formula, symmetry, system, method, remark, result
(0001)-oriented α-Al2O3 with a hydroxylated surface (15.3 bridging OH sites/nm²), -, "ordered monolayer of the aminosilane C14H16F17NSi (O-H* + R-SiMe2(NMe2) → O-SiMe2R* + HNMe2, R = 1H,1H,2H,2H-perfluorodecyl), 2.04 molecules per nm², 2 per cell", r²SCAN+rVV10 on rev-vdW-DF2 geometries, not checked against measurements, "per-molecule reaction energy ΔEr (from the uncoated surface and gaseous reactant, ΔEr < 0 favorable) -1.15 eV"
zinc-blende AlP, F-43m, interstitial B, HSE06 hybrid DFT, -, "r_min(B–P), charge state q = +3 1.96 Å; r_min(B–P), charge state q = +2 2.03 Å; r_min(B–P), charge state q = +1 1.73 Å; r_min(B–P), charge state q = 0 2.04 Å; r_min(B–P), charge state q = -1 1.82 Å"
amorphous phase of In-Ga-Zn-O with 1:2:1 cation stoichiometry, -, "Ga atom (bonded to 4 O; 2.82 Å from the defect) at interstitial H (charge -1; as H on metal; nearest metals Zn at 1.7 Å, Ga at 1.9 Å, Ga at 2.5 Å, Ga at 2.8 Å and Zn at 3.1 Å)", HSE06 on r²SCAN geometries, "such values missed their lab check; a learned potential made the glass; usually not the lowest form at this charge; includes a lasting rearrangement of the glass; the sign means little, as η is near 1", nuclear quadrupole coupling constant C_Q of ⁷¹Ga 13.7 MHz
fluorinated monoclinic ZrO2(-111) surface at a F coverage of 18.0 nm⁻², -, "reaction Zr* + 4 F* + Hacac(g) → Zr vacancy + ZrF3(acac)(g) + HF(g) at a top Zr atom (originally bonded to already come out onto the surface, 6.4 Å from its site, and has 6 F), in a rebuilt form of the surface, 1.33 nm² cell", RPBE//r²SCAN+rVV10, "r2SCAN+rVV10 missed its lab check on which materials etch; the surface has many rebuilt forms, and lower ones may exist; the surface is metastable, as it has a lower form", "overall reaction energy, normalized per atom removed 1.01 eV"